DFT results

Formula; Space group; Theory; Remark; ΔE relative to P42/mnm [meV/atom]
wurtzite HgTe; -; TM; -; -43.45
RhIn₃; Pnma, No. 62; DFT-HSE06; doubtful: it includes the strain energy of another functional's geometry; 35.49
CSe₂; Cmce, No. 64; SG4; doubtful: it includes the strain energy of another functional's geometry; -11.86
alpha-KrF₂; -; optB88-vdW; doubtful: it includes the strain energy of another functional's geometry; -9.13